We ran PET-OMat-S (machine-learned potential) on orthorhombic Al3Ru4Si (Pmmm, no. 47) and found that its formation enthalpy is -0.7 eV/atom.
We ran GGA-PBEsol on Ru5PtAl6 (C2/m) (remark: doubtful: it relaxed to a cell whose proportions differ from the given one's by over 8%) and found that its formation enthalpy is -0.7 eV/atom.
When SrCO3 (R3m) is calculated with GGA-PBEsol, the formation enthalpy is -2.3 eV/atom. When SrCO3 (Pnma) is measured, the formation enthalpy is -1218.4 kJ/mol, or -2.5255 eV/atom (298 K).
When rhombohedral ZrIn2N2 (R-3m, no. 166) is calculated with rVV10, the formation enthalpy is -0.6 eV/atom.
When rhombohedral Mn3CaO6 (R3, no. 146) is calculated with TPSS (remark: doubtful: it includes the strain energy of another functional's geometry), the formation enthalpy is -2.0 eV/atom.
We ran HSE on Ru3PtAl4 (Pmmm) and found that its formation enthalpy is -1.0 eV/atom.
We ran PET-MAD-S 1.6 (machine-learned potential) on cubic SnPtCd (F-43m, no. 216) and found that its formation enthalpy is -0.4 eV/atom.
We ran GGA-PBEsol on NbTiCN (R3m) and found that its formation enthalpy is -1.2 eV/atom.
When tetragonal Ag3LiPd2Y6 (I4mm, no. 107) is calculated with SCAN (remark: doubtful: it includes the strain energy of another functional's geometry), the formation enthalpy is -0.5 eV/atom.
We ran rSCAN on RbNaTeCl6 (P312) (remark: doubtful: it includes the strain energy of another functional's geometry) and found that its formation enthalpy is -1.4 eV/atom.
When LiGaSeS (I212121) is calculated with vdW-DF3-opt2, the formation enthalpy is -1.0 eV/atom.
When rhombohedral In4PAs2Sb (R3m, no. 160) is calculated with GGA-PBEsol, the formation enthalpy is -0.1 eV/atom.
When rhombohedral InSb3Se2Te4 (R3m, no. 160) is calculated with HSE06+D3(BJ) (remark: doubtful: it includes the strain energy of another functional's geometry), the formation enthalpy is -0.2 eV/atom.
We ran r²SCAN on Ca2MgAsSb (Cmc21) and found that its formation enthalpy is -1.2 eV/atom.
When orthorhombic NbAsS (Immm, no. 71) is calculated with r²SCAN+D3(BJ)+SOC (remark: doubtful: it includes the strain energy of another functional's geometry), the formation enthalpy is -0.9 eV/atom.
When monoclinic Hg2Ge2Bi3As (C2, no. 5) is calculated with HSE, the formation enthalpy is 0.1 eV/atom.
We ran mBEEF on BeZn3SeTe3 (Amm2) and found that its formation enthalpy is -0.6 eV/atom.
When tetragonal AlIn2NSb2 (I-4m2, no. 119) is calculated with r²SCAN, the formation enthalpy is 0.1 eV/atom.
We ran HSE on tetragonal GaZrSc2 (P4/mmm, no. 123) and found that its formation enthalpy is -0.4 eV/atom.
When tetragonal Ag4La (I4/mmm, no. 139) is calculated with PET-OMat-S (machine-learned potential), the formation enthalpy is -0.2 eV/atom.
When Sn2Pb3Se6 (C2) is calculated with GGA-PBEsol, the formation enthalpy is -0.4 eV/atom.
We ran GGA-PBEsol on TaNbMn (Imma) and found that its formation enthalpy is 0.0 eV/atom.
We ran r²SCAN+SOC on hexagonal Cu2TaTi (P-6m2, no. 187) and found that its formation enthalpy is 0.2 eV/atom.
When tetragonal GaYSr (I4/mmm, no. 139) is calculated with GGA-PBEsol, the formation enthalpy is -0.4 eV/atom.